First-principles data

1. bare amorphous HfO2, reaction MoO2Cl2 → MoO2Cl* + Cl* at a full inhibitor layer of aniline (bound by aniline → C6H6N* + H*; 1.7 per nm²), 1.19 nm² cell: r2SCAN+rVV10 (remark: not checked against measurements; in the adsorbed product the ligand only bridges to the surface; one patch of a glass that a learned potential made) energy of the adsorbed products relative to the separated reactants -1.13 eV